| compound | space group | system | functional | remark | boron-11 hyperfine tensor eigenvalue closest to zero [MHz] | intermediate-magnitude principal value of the ¹¹B hyperfine tensor [MHz] | principal ¹¹B hyperfine coupling constant with the largest absolute value [MHz] | core spin-polarisation contribution to the ¹¹B Fermi contact term [MHz] |
|---|---|---|---|---|---|---|---|---|
| h-BN | P63/mmc | Be on B's site next to C on N's site, at the measured lattice, charge +1, spin 1/2, about Cs symmetry, nucleus: B with 2 N at 1.43 to 1.44 Å and 1 C at 1.53 Å, 2.94 Å from the atom with the most spin, mean of 2 alike | hybrid DFT (HSE06) | in a test radical the isotropic part was over 25% off the all-electron value | 7.18 | 10.3 | 12.9 | -1.22 |